Simulation summary

[transition-state theory with Eckart tunneling on r²SCAN-D4//ωB97X-D3(BJ)] gas-phase reaction CH3CH2OH + Si(OCH3)(OSiH3)3 → Si(OH)(OSiH3)3 + CH3CH2OCH3, second reactant: a molecular model of a methoxy group; surface modeled: silica (remark: not checked against measurements): log₁₀[k_∞(100 °C)/(cm³ molec⁻¹ s⁻¹)] = -49.5, log₁₀[k_∞(200 °C)/(cm³ molec⁻¹ s⁻¹)] = -42.3, log₁₀[k_∞(300 °C)/(cm³ molec⁻¹ s⁻¹)] = -37.6, log₁₀[k_∞(400 °C)/(cm³ molec⁻¹ s⁻¹)] = -34.2
[LAK with a full core hole on r²SCAN geometries] amorphous In-Ga-Zn oxide (In:Ga:Zn = 3:1:1), O atom (neighbours Zn at 1.99 Å (which has 4 O), In at 2.14 Å (6 O), In at 2.23 Å (6 O), In at 2.35 Å (6 O)), defect-free, quenched sample 2, 1 eV broadening, energy scale calibrated to ZnO's measured peak (remark: not checked against measurements; a learned potential made the glass): cross section at the 1st of 3 maxima in the O K-edge NEXAFS spectrum = 1.03 Mb, X-ray absorption cross-section σ at the 2nd of 3 O K-edge peaks = 0.91 Mb, O K-edge XANES peak cross-section (peak 3 of 3) = 0.58 Mb
[r²SCAN-D4//PBE0-D3(BJ)] the gas-phase reaction SiH2(NEt2)2 → SiH2(NHEt)(NEt2) + C2H4 (remark: not checked against measurements): one-step enthalpic barrier at 298 K = 275.2 kJ/mol
[DFT (PBEsol)] supported Ag_3 cluster on bare MgO(100), lowest-energy structure found, unreacted with the surface (remark: the same calculation in r2SCAN+rVV10 missed its lab check): E_b = [n E_adatom/slab − E_cluster/slab − (n − 1) E_slab]/n = 0.86 eV, binding energy of one atom to the rest of the adsorbed cluster, relative to an isolated adatom (positive if bound) = 0.90 eV, formation energy per metal atom (reference: bulk metal) = 1.60 eV, binding energy per atom relative to free atoms (positive = bound) = 1.49 eV